[r²SCAN] amorphous InGaZnO4 of low density (5.53 g/cm³), H on metal at an O vacancy holding one H (charge +1) (remark: such values missed their lab check, which had only other elements; a learned potential made the glass; some sites aren't minima in HSE06; some sites include a lasting rearrangement of the glass): size of the quadrupole coupling C_Q of ²H (mean over the 6 sites where it's bonded to 1 In and 1 Ga) = 0.060 MHz